Within DFT (PBEsol), SrPd5 (space group P6/mmm) (geometry optimized at the r²SCAN level) is found to have a ballistic conductance per area (across the (0001) plane) of 0.854 ×10¹⁵ S/m², a ballistic conductance per area (across the (10-10) plane) of 0.601 ×10¹⁵ S/m², a ballistic conductance per area (across the (11-20) plane) of 0.611 ×10¹⁵ S/m² and a ballistic conductance per area (across the (10-11) plane) of 0.826 ×10¹⁵ S/m².

BaGa2H2 (space group P-3m1) (geometry optimized at the r²SCAN level) was studied in HSE06 hybrid DFT (remark: its Fermi surface is small, so slight doping could change this greatly), where its ballistic conductance per area (across the (0001) plane) equals 0.0243 ×10¹⁵ S/m², its ballistic conductance per area (across the (10-10) plane) equals 0.0306 ×10¹⁵ S/m², its ballistic conductance per area (across the (11-20) plane) equals 0.0303 ×10¹⁵ S/m² and its ballistic conductance per area (across the (10-11) plane) equals 0.0281 ×10¹⁵ S/m².

Chevrel-phase SnMo6S8 (geometry optimized at the r²SCAN level) was studied in r²SCAN + SOC, where its ballistic conductance per area (across the (0001) plane) equals 0.244 ×10¹⁵ S/m², its ballistic conductance per area (across the (10-10) plane) equals 0.209 ×10¹⁵ S/m², its ballistic conductance per area (across the (11-20) plane) equals 0.206 ×10¹⁵ S/m² and its ballistic conductance per area (across the (10-11) plane) equals 0.230 ×10¹⁵ S/m².

Ti2Rh (space group I4/mmm) was studied in DFT (PBEsol) (remark: not checked against measurements), where its ballistic conductance per area (across the (001) plane) equals 0.435 ×10¹⁵ S/m², its ballistic conductance per area (across the (100) plane) equals 0.607 ×10¹⁵ S/m², its ballistic conductance per area (across the (110) plane) equals 0.531 ×10¹⁵ S/m², its ballistic conductance per area (across the (101) plane) equals 0.586 ×10¹⁵ S/m², its ballistic conductance per area (across the (111) plane) equals 0.535 ×10¹⁵ S/m² and its ballistic conductance per area (mean over all planes) equals 0.524 ×10¹⁵ S/m².

MoBe12 (space group I4/mmm) (geometry optimized at the r²SCAN level) was studied in r²SCAN + SOC, where its ballistic conductance per area (across the (001) plane) equals 0.424 ×10¹⁵ S/m², its ballistic conductance per area (across the (100) plane) equals 0.297 ×10¹⁵ S/m², its ballistic conductance per area (across the (110) plane) equals 0.311 ×10¹⁵ S/m², its ballistic conductance per area (across the (101) plane) equals 0.397 ×10¹⁵ S/m² and its ballistic conductance per area (across the (111) plane) equals 0.381 ×10¹⁵ S/m².

Ba3Ge5 (space group Cmcm) (r2SCAN cell and atomic positions, with c > a > b) was studied in r2SCAN meta-GGA, where its ballistic conductance per area (across the (001) plane) equals 0.214 ×10¹⁵ S/m², its ballistic conductance per area (across the (100) plane) equals 0.185 ×10¹⁵ S/m², its ballistic conductance per area (across the (010) plane) equals 0.183 ×10¹⁵ S/m², its ballistic conductance per area (across the (110) plane) equals 0.199 ×10¹⁵ S/m², its ballistic conductance per area (across the (101) plane) equals 0.210 ×10¹⁵ S/m² and its ballistic conductance per area (across the (011) plane) equals 0.209 ×10¹⁵ S/m².

Within DFT (PBEsol), Li4Ba3Sb4 (space group Immm) (crystal structure from r²SCAN, cell edges a, b, c in order of increasing length) (remark: without dispersion, so weakly bound layers or chains may lie too far apart; it has a gap, or nearly one, in some functional, so may be no metal) is found to have a ballistic conductance per area (across the (001) plane) of 0.0140 ×10¹⁵ S/m², a ballistic conductance per area (across the (100) plane) of 0.0541 ×10¹⁵ S/m², a ballistic conductance per area (across the (010) plane) of 0.0800 ×10¹⁵ S/m², a ballistic conductance per area (across the (110) plane) of 0.0657 ×10¹⁵ S/m², a ballistic conductance per area (across the (101) plane) of 0.0522 ×10¹⁵ S/m² and a ballistic conductance per area (across the (011) plane) of 0.0732 ×10¹⁵ S/m².

MgNi2P (space group Pnma) (r2SCAN-optimized geometry, lattice parameters a > b > c) was studied in HSE06 hybrid DFT, where its ballistic conductance per area (across the (001) plane) equals 0.308 ×10¹⁵ S/m², its ballistic conductance per area (across the (100) plane) equals 0.201 ×10¹⁵ S/m², its ballistic conductance per area (across the (010) plane) equals 0.312 ×10¹⁵ S/m², its ballistic conductance per area (across the (110) plane) equals 0.263 ×10¹⁵ S/m², its ballistic conductance per area (across the (101) plane) equals 0.291 ×10¹⁵ S/m² and its ballistic conductance per area (across the (011) plane) equals 0.331 ×10¹⁵ S/m².